clean NiAl(110) surface, O atom (bonded to 2 Al and Ni of the surface; one of 3 alike) of reacted O3 (split into 3 × O (on Al and Ni)), θ = 1.08 nm⁻² by r2SCAN ΔSCF on r2SCAN+rVV10 geometries (remark: not checked against measurements; other products may be lower) → core-level O 1s binding-energy shift (relative to O bonded to O in gaseous O3, after adding the adsorbate-free surface's work function) -7.35 eV, initial-state part of the O 1s shift (relative to O bonded to O in gaseous O3, after adding the adsorbate-free surface's work function) -3.03 eV, final-state (screening) part of the O 1s shift (relative to O bonded to O in gaseous O3, after adding the adsorbate-free surface's work function) -4.32 eV
GaN(0001), with three F for every four top Ga atoms, surface F atom (bonded to Ga; level with the surface's top heavy atom; one of 3 alike) by r2SCAN+rVV10 (remark: the slab has an unscreened polarization field) → bond length F-Ga 1.77 Å
the gas-phase dissociation W(NtBu)2 → W(NtBu) + NtBu by r2SCAN-D4//ωB97X-D3(BJ) (remark: not checked against measurements) → bond dissociation energy at 0 K 5.52 eV
the reaction PhEt* → cyclo[C(CHCH3)CHCHCHCHCH]* + H* on Ru(0001), PhEt: ethylbenzene by non-spin-polarized r2SCAN+rVV10//rev-vdW-DF2 in VASP (remark: the same calculation in rev-vdW-DF2 missed its lab check; these minima needn't be the lowest) → forward barrier from the local minimum just before the transition state 0.079 eV, reverse barrier from the local minimum just after the transition state 0.623 eV
adlayer of Cp on Si-terminated IrSi(011) (axes b < a < c), cell cross-section 1.57 nm^2 by rev-vdW-DF2 (remark: at best metastable in rev-vdW-DF2; a forced packing, past saturation) → work function (5.7 per nm²) 4.21 eV, mean Bader charge per adsorbate (5.7 per nm²) -0.59 e
w-AlN:Gd with Gd at 8.33% of cation sites, (0001)-oriented film at +1% epitaxial strain, biaxial, one Al₄₄Gd₄N₄₈ special quasirandom structure, uniform switching through the hexagonal layered (h-BN-type) phase by r2SCAN+rVV10 (remark: 4f levels left out) → volume per cation site (at the transition state) 19.95 Å³, c/a ratio (at the transition state) 1.406, theoretical band gap (at the transition state) 2.87 eV
4H-SiC (space group P63mc), In on C's site, 4H polytype, hexagonal (h) C site, charge +1, 2 unpaired electrons, no free-carrier scattering, 1e20 defects/cm³, averaged over directions by r2SCAN + T-matrix and Boltzmann transport (remark: this method missed its lab check on dopants that give free carriers; leaves out scattering by the defect's spin or reorientation) → lattice thermal conductivity at 300 K (with only the defect's mass change) 160 W/(m K)
monoclinic ZrO₂ (space group P2₁/c), Li-for-Zr substitution, spin state with total moment 1 μB for defect charge 0 and 0 μB for defect charge -1 by HSE06 hybrid DFT (remark: the host also self-traps holes; such barriers missed their lab check, and real ones can be far lower) → Marcus capture barrier (hole capture at charge -1) 0.00 eV
Mg in fcc Cu (at the Σ3 (112)[11̄0] STGB), occupying Cu lattice sites, 1.6 solutes per nm² by PBEsol + Landauer transport (remark: the same calculation in r2SCAN missed its lab check on pure metals' clean boundaries; may not be converged) → specific resistance added to the clean boundary's 0.029 fΩ m², specific resistance 0.133 fΩ m², mean electron reflection probability 13.1 %, Landauer conductance per area 0.9796 ×10¹⁵ S/m²
gaseous Fe(dmbd), name: (2,3-dimethylbutadiene)iron by ωB97M-V//ωB97X-D3(BJ) (remark: spin-contaminated) → C 2p share of the orbital emptied by vertical ionization 50 %, Fe 4s share of the orbital emptied by vertical ionization 38 %, H 1s share of the orbital emptied by vertical ionization 5 %, root-mean-square radius of the orbital emptied by vertical ionization 2.2 Å
hydrogen interstitial (H_i) in a-In-Ga-Zn-O with In:Ga:Zn = 2:2:1, defect charge -1, H bridging Ga and In at 1.63 and 1.91 Å respectively, H to nearest O 2.32 Å by r2SCAN meta-GGA (remark: a learned potential made the glass; this method's wavenumbers just missed their lab check) → highest harmonic wavenumber of H 1841 cm-1, Bader charge of H -0.46 e
amorphous SiO₂ surface bearing 4.1 OH groups per nm², inhibitor layer of aniline (bound by aniline + OH* → C6H6N* + H2O), simulation cell cross-section 1.45 nm² by ωB97M-V//r2SCAN+rVV10 (remark: r2SCAN+rVV10 missed its lab check on layers' densities and losses; one patch of a glass that a learned potential made; the full layer is unfavourable at 200 °C and 100 Pa; the slab has a lower form; this layer may not form) → saturation coverage (until sites run out or further molecules gain over 0.5 eV less than the first) 3.4 molecules per nm²
a-InGaZnO₄ (low density, 5.53 g/cc), O atom (bonded to 2 Ga and 1 Zn; 2.98 Å from the defect) at an O vacancy (charge +2; the missing O was bonded to 1 In and 3 Zn; nearest metals Zn at 2.1 Å, In at 2.2 Å, Zn at 2.7 Å, Zn at 2.8 Å and Ga at 3.3 Å) by r2SCAN meta-GGA (remark: not checked against measurements; a learned potential made the glass; without the cell's charged background, about 0.2 eV higher per unit of positive charge; with the core hole its sign may differ) → initial-state O 1s binding-energy shift (relative to its element's mean in the defect-free film) -0.17 eV, initial-state O 1s binding-energy shift (relative to the same atom without the defect) -0.34 eV
AlN(0001) with 75% F coverage relative to the top-layer Al sites, Al atom (in C2H6Al; bonded to 2 C, and to 2 F of the surface) of reacted AlMe2Cl (split into C2H6Al (on Al and F) and Cl (on Al)), θ = 1.00 nm⁻² by r2SCAN+rVV10 (remark: the slab has an unscreened polarization field; other products may be lower) → shortest bond length Al-C 1.90 Å, longest bond length Al-C 2.02 Å, bond length Al-F (to the surface) 1.77 Å, height above the adsorbate-free surface's top heavy atom 0.9 Å
wurtzite-type GaN with zinc substituted on 12.5% and silicon on 12.5% of the cation sites, no applied stress, one SQS realization with cell contents Ga₃₆Zn₆Si₆N₄₈ by DFT-LDA (remark: not checked against measurements) → longitudinal sound speed along c at open circuit 8.24 km/s
H_i in a-In-Zn-O (In:Zn = 5:1), model 7 (174 atoms/cell), Fermi level at E_C, reservoir ½H₂ by r2SCAN meta-GGA (remark: a learned potential made the glass; the activation energy is too high, to judge by measurements) → lowest formation energy plus long-range migration barrier (charge +1) -0.44 eV
C54-TiSi₂(111) slab with one N atom substituted at the Ti site 4.7 Å below its Si-terminated surface, off-site relaxation of N, indices for a cell with a < b < c by r2SCAN+rVV10 on rescaled rev-vdW-DF2 geometries (remark: the same calculation in rev-vdW-DF2 missed its lab check on pure metals; the clean surface is partly reconstructed) → substitution energy (N taken from gaseous NH3 minus 3/2 H2, Ti returned to solid Ti) 4.58 eV
chlorine substituting for oxygen in amorphous indium gallium zinc oxide (In:Ga:Zn = 2:1:1), O site, first-shell In at 2.10, 2.17, 2.19 and 2.38 Å in the undefected cell by HSE06 hybrid DFT (remark: a learned potential made the glass; not checked against measurements; one site in one model) → transition level below conduction band (+1/-1) -0.15 eV
a shorted capacitor of polar (Pca21) Hf0.5Zr0.5O2 (001) between Ti-ended TiN(111) electrodes, 8 cation planes thick, ordered alloy, rock-salt TiN strained to fit the film, abrupt single-domain model, polarization counted from cubic fluorite, with Ti in place of all the outermost cations at its top interface by spin-polarized r2SCAN+rVV10 on geometries relaxed without spin (remark: not checked against measurements) → energy difference between the polarities (polarized up minus down) -0.32 J/m²
nitrogen at the coincidence-lattice interface between the (111) face of Rh and the (001) face of TiN, one solute atom per 1.00 nm², with TiN strained 2.4% and -0.8% to fit a 16:11 surface-cell match at 4.3° rotation by RPBE (remark: the same calculation in r2SCAN missed its lab check; an idealized interface, with no sites tried inside the TiN) → Rice-Wang change in the work of separation per solute atom (negative if embrittling) (solute on the TiN fracture surface) 0.10 eV
MoOCl₃ + BH₃ → MoH(O)Cl₂ + BH₂Cl ligand-exchange transition state in the gas phase, doublet path, step 2 of 2 by ωB97X-D3(BJ) → net spin population on the first reactant's atoms 0.97
third transition state in the aqueous cleavage of the Si-N bond of Si(NH2)3-NHSi(OH)3 (a cluster model of silicon nitride) by water, 3 further explicit waters, in pure water, associative path; at this point: H transfer by ωB97M-V/SMD//B3LYP-D4 → Si-N Wiberg bond order (bond to the leaving group) 0.45, intrinsic atomic orbital charge on the central Si 1.75 e, intrinsic atomic orbital charge on the leaving N -0.96 e
gaseous B(CF3)Cl2, name: dichloro(trifluoromethyl)borane by CCSD(T)//ωB97X-D3(BJ) (remark: not checked against measurements) → vertical electron affinity 0.45 eV, adiabatic electron affinity 1.08 eV, anion vertical detachment energy 2.02 eV
amorphous phase of In-Ga-Zn-O with 1:1:2 cation stoichiometry, O atom (bonded to 1 Ga and 3 Zn at 1.87 to 2.38 Å), quenched, defect-free, sample ID 5 by HSE06 on r2SCAN geometries (remark: such values missed their lab check; a learned potential made the glass) → quadrupole coupling C_Q of ¹⁷O 3.74 MHz